[ωB97M-V/SMD//B3LYP-D4] H3PO4-assisted aqueous reaction of H2O with the ring cluster Si(NH2)2NH(SiH2NH)3 (a model of silicon nitride) that breaks the Si–N bond of Si(NH2)2-NH, with 3 extra explicit water molecules and 1 M etchant, via an associative route (remark: this method missed its lab check; probably overstates the barrier, as another protonated group would leave first; another path, with a much lower barrier, may be taken instead; ωB97M-V's Si-N barriers are far below those from measured etch rates): ΔE‡_elec(gas) contribution to ΔG‡ (25 °C) = 81.3 kJ mol⁻¹, continuum solvation correction ΔΔG_solv to the free-energy barrier at 25 °C = -29.3 kJ mol⁻¹, zero-point vibrational energy (ZPVE) contribution to the Gibbs energy of activation at 25 °C = -2.2 kJ mol⁻¹, thermal correction to ΔH‡ at 25 °C (ZPE not included) = -2.0 kJ mol⁻¹, −TΔS‡ at 25 °C = 5.1 kJ mol⁻¹
[ωB97M-V/SMD//B3LYP-D4] oxidation of the Si-H bond of SiH2(SiH3)-H by H2O2 in HCl-containing aqueous solution, SiH2(SiH3)-H modelling Si, one-step oxidation mechanism, with 3 additional explicit waters, etchant as a preformed complex at 1 M (remark: this method missed its lab check; probably too high, as this functional overestimates saddles with a long O-O bond): ΔE‡_elec(gas) contribution to ΔG‡ (25 °C) = 71.4 kJ mol⁻¹, continuum solvation correction ΔΔG_solv to the free-energy barrier at 25 °C = 35.1 kJ mol⁻¹, zero-point vibrational energy (ZPVE) contribution to the Gibbs energy of activation at 25 °C = -6.6 kJ mol⁻¹, thermal correction to ΔH‡ at 25 °C (ZPE not included) = 2.7 kJ mol⁻¹, −TΔS‡ at 25 °C = 42.4 kJ mol⁻¹
[ωB97M-V/SMD//B3LYP-D4] the aqueous cleavage of the Si-O bond of SiF3-OSi(OH)3 (a cluster model of SiO2) by acid hydrolysis with H3O⁺, no further explicit waters, etchant at 1 mol/L, associative path (remark: this method missed its lab check; with so few waters the barrier may be far off): ΔE‡_elec(gas) contribution to ΔG‡ (25 °C) = -91.3 kJ mol⁻¹, continuum solvation correction ΔΔG_solv to the free-energy barrier at 25 °C = 162.3 kJ mol⁻¹, zero-point vibrational energy (ZPVE) contribution to the Gibbs energy of activation at 25 °C = 0.8 kJ mol⁻¹, thermal correction to ΔH‡ at 25 °C (ZPE not included) = -1.4 kJ mol⁻¹, −TΔS‡ at 25 °C = 39.2 kJ mol⁻¹
[ωB97M-V/SMD//B3LYP-D4] oxidation of the Si–H bond in the SiGeSn cluster model Si(SiH3)(SnH3)(OH)–H by H2O2 in aqueous solution, etchant conc. 1 M, single-step oxidation, 3 added explicit H₂O (remark: this method missed its lab check; a lower path may exist): ΔE‡_elec(gas) contribution to ΔG‡ (25 °C) = 44.2 kJ mol⁻¹, continuum solvation correction ΔΔG_solv to the free-energy barrier at 25 °C = 40.1 kJ mol⁻¹, zero-point vibrational energy (ZPVE) contribution to the Gibbs energy of activation at 25 °C = -2.7 kJ mol⁻¹, thermal correction to ΔH‡ at 25 °C (ZPE not included) = -0.1 kJ mol⁻¹
[ωB97M-V/SMD//B3LYP-D4] the aqueous cleavage of the Ge-O bond of Ge(OH)3-OSiH3 (a cluster model of SiGe's oxide) by acid hydrolysis with H3O⁺, 1 further explicit water, etchant at 1 mol/L, associative path (remark: this method missed its lab check; with so few waters the barrier may be far off): ΔE‡_elec(gas) contribution to ΔG‡ (25 °C) = -92.0 kJ mol⁻¹, continuum solvation correction ΔΔG_solv to the free-energy barrier at 25 °C = 78.0 kJ mol⁻¹, zero-point vibrational energy (ZPVE) contribution to the Gibbs energy of activation at 25 °C = 21.0 kJ mol⁻¹, thermal correction to ΔH‡ at 25 °C (ZPE not included) = -2.6 kJ mol⁻¹, −TΔS‡ at 25 °C = 53.5 kJ mol⁻¹
[ωB97M-V/SMD//B3LYP-D4] reaction of NH2OH, via its O atom, with the TiO2 cluster model Ti(OH)3-OTi(OH)3 that breaks the Ti–O bond in aqueous solution, with 3 extra explicit water molecules and 1 M etchant, route where the new group first attaches to the metal (remark: this method missed its lab check; the metal has fewer neighbors than in many solids, so may react far more easily than its film; the metal may hold too few waters; ωB97M-V's barriers on metals are below measured ones; forms with a further bridge, which can be much lower, were left out): ΔE‡_elec(gas) contribution to ΔG‡ (25 °C) = 119.6 kJ mol⁻¹, continuum solvation correction ΔΔG_solv to the free-energy barrier at 25 °C = -82.9 kJ mol⁻¹, zero-point vibrational energy (ZPVE) contribution to the Gibbs energy of activation at 25 °C = 3.5 kJ mol⁻¹, thermal correction to ΔH‡ at 25 °C (ZPE not included) = -1.9 kJ mol⁻¹, −TΔS‡ at 25 °C = 2.3 kJ mol⁻¹
[ωB97M-V/SMD//B3LYP-D4] hydrolysis of the Si–O bond of Si(CH3)2(OH)-OH (a low-k organosilicate cluster model) in aqueous solution, neat H₂O, associative path, 3 added explicit H₂O (remark: this method missed its lab check): ΔE‡_elec(gas) contribution to ΔG‡ (25 °C) = 56.1 kJ mol⁻¹, continuum solvation correction ΔΔG_solv to the free-energy barrier at 25 °C = 18.5 kJ mol⁻¹, zero-point vibrational energy (ZPVE) contribution to the Gibbs energy of activation at 25 °C = 13.3 kJ mol⁻¹, thermal correction to ΔH‡ at 25 °C (ZPE not included) = -5.5 kJ mol⁻¹, −TΔS‡ at 25 °C = 54.4 kJ mol⁻¹
[ωB97M-V/SMD//B3LYP-D4] H2O2 cleavage of the Sc-N bond in ScF2(H2O)-NHSc(OH)2(H2O), a cluster model of ScN, in aqueous solution, with the O-O bond of H2O2 left intact, with 3 extra explicit water molecules and 1 M etchant, route where the new group first attaches to the metal (remark: this method missed its lab check; the metal has fewer neighbors than in many solids, so may react far more easily than its film; the metal may hold too few waters; ωB97M-V's barriers on metals are below measured ones; forms with a further bridge, which can be much lower, were left out): ΔE‡_elec(gas) contribution to ΔG‡ (25 °C) = 57.6 kJ mol⁻¹, continuum solvation correction ΔΔG_solv to the free-energy barrier at 25 °C = 0.8 kJ mol⁻¹, zero-point vibrational energy (ZPVE) contribution to the Gibbs energy of activation at 25 °C = -10.3 kJ mol⁻¹, thermal correction to ΔH‡ at 25 °C (ZPE not included) = -2.4 kJ mol⁻¹, −TΔS‡ at 25 °C = 3.7 kJ mol⁻¹
[ωB97M-V/SMD//B3LYP-D4] the aqueous cleavage of the Si-Si bond of SiHF2-SiH3 (a cluster model of silicon) by HF with H3O⁺, 3 further explicit waters, etchant at 1 mol/L, its parts already together, associative path (remark: this method missed its lab check): ΔE‡_elec(gas) contribution to ΔG‡ (25 °C) = 199.1 kJ mol⁻¹, continuum solvation correction ΔΔG_solv to the free-energy barrier at 25 °C = -151.5 kJ mol⁻¹, zero-point vibrational energy (ZPVE) contribution to the Gibbs energy of activation at 25 °C = 12.0 kJ mol⁻¹, thermal correction to ΔH‡ at 25 °C (ZPE not included) = 1.3 kJ mol⁻¹, −TΔS‡ at 25 °C = 49.4 kJ mol⁻¹